Computed values

Calculations on NaSCN (Pnma) with hybrid DFT (HSE06) yield a calculated minimum direct band gap of 5.44 eV.
With DFT-PBEsol, we obtain for NiRuSe4 (P2_1/c) a bulk modulus K of 127 GPa.
Calculations on Ca2NiO4 (I4/mmm) with DFT (r2SCAN) yield a shear modulus of elasticity of 73 GPa and a modulus of elasticity of 186 GPa.
With r2SCAN+rVV10, we obtain for a (112)-oriented LaPdIn5 surface (P4/mmm) a workfunction of 3.97 eV.
With r2SCAN+rVV10, we obtain for a (01-12)-oriented TaVC surface (P3m1) a surface energy γ of 3.24 J m-2.
With r2SCAN0, we obtain for MgGaF5 (C2/c) a magnetization M of 0.00 μ_B/atom.
Calculations on half-Heusler TiPtSn with DFT (r2SCAN) yield a maximum directional lattice thermal conductivity at 300 K from the Boltzmann transport equation with r2SCAN of 18.55 W/m·K.
With DFT (r2SCAN), we obtain for In2SnS (I-42d) a MFP below which phonons contribute 50% of κ_lat at 300 K (r²SCAN, BTE) of 88.0 nm and a 4-phonon to total scattering rate ratio for heat-carrying modes (phonon BTE, r2SCAN, 300 K) of 18.8 %.